Calculated properties

compound & case & functional & remark & infrared intensity (per cell, field normal to the surface) [km/mol] \\
\hline
NH2/H-terminated Si(100)-(2×1) (one of each per dimer, all NH2 on the same side of the dimer row) & band of the symmetric N-H stretch of NH2 bonded to Si (2 modes per cell) at the reacting site after the step N-H* + HfCl4 → N-HfCl3* + HCl, 1.2 nm² supercell & r2SCAN+rVV10 & not checked against measurements; the product may have lower forms & 6.0 \\